* tetragonal Pb₂LuSbO₆ in P4/mmm: AM05 (remark: doubtful: it includes the strain energy of another functional's geometry) heat of formation -1.75 eV/atom
* Mg5S3Se2 in R3m: PET-OMat-S (machine-learned potential) heat of formation -1.35 eV/atom